Simulation summary

Sr$_{2}$HfTaO$_{6}$ (space group P4/mmm, No. 123) | PW91 | computed band gap 0.0 eV
WTiO$_{4}$ (space group Pnc2, No. 30), -2.4% uniaxial strain along [100] | PET-OMAD-S (machine-learned potential) | energy relative to the unstrained cell 4.730 meV/atom | uniaxial stress, positive in tension -5.880 GPa
Li2VF6 (space group P42/mnm) | PBEsol | net magnetic moment 0.1 μB/atom
CoAgCu (space group P3m1, No. 156), -4.5% biaxial strain in the (0001) plane | r2SCAN | density of states within about 0.4 eV of the Fermi level 0.486 states/eV per atom | largest spin moment on one atom 1.878 μB
Ga$_{2}$SeS, 2D sheet | PBE (remark: doubtful) | ionization energy 5.9 eV
SnS$_{2}$, 2D sheet, +1% biaxial strain in its plane | LDA | computed band gap 1.5 eV
RbFeSn3O8 (space group Cm) | PBE+U | volume 14 Å³/atom
perovskite CdVO$_{3}$ (space group Pnma, No. 62) | r2SCAN | density of states within about 0.4 eV of the Fermi level 0.269 states/eV per atom | spin polarisation near the Fermi level 98.98 % | largest spin moment on one atom 1.047 μB | energy relative to the Cmcm structure 7.42 meV/atom
Sn$_{2}$SeTe (space group R$\bar{3}$m, No. 166), on the lattice of Pb2SeTe | PBE | bulk modulus 32 GPa
Cs$_{4}$MnAs$_{2}$Cl$_{12}$ (space group R$\bar{3}$m, No. 166), +0.75% uniaxial strain along [1-100] | PBEsol | lattice constant c 35.42 Å | density 3.542 g/cm³ | mean distance to the nearest neighbour 2.646 Å | shortest distance from Cl to its first shell of neighbours 2.334 Å | longest distance from Cl to its first shell of neighbours 2.734 Å | mean transverse strain -0.170 %
Mg$_{2}$GeSiN$_{4}$ (space group Pc, No. 7), +1.5% uniaxial strain along [001] | PBE | lattice constant a 5.116 Å | lattice constant b 6.544 Å | lattice constant c 5.502 Å | density 3.702 g/cm³ | mean distance to the nearest neighbour 1.872 Å | shortest distance from Ge to its first shell of neighbours 1.857 Å
fluorite-type CoSi$_{2}$, +2.4% uniaxial strain along [111] | PBEsol | lattice constant a 5.332 Å | density 5.046 g/cm³ | mean distance to the nearest neighbour 2.302 Å | shortest distance from Co to its first shell of neighbours 2.302 Å | longest distance from Co to its first shell of neighbours 2.329 Å | mean transverse strain -0.664 %; vs expt.: unstrained CoSi2 (cubic, Fm-3m): density 4.95 g/cm³; unstrained CoSi2 (fluorite, Fm-3m): a = 5.36 Å (298 K)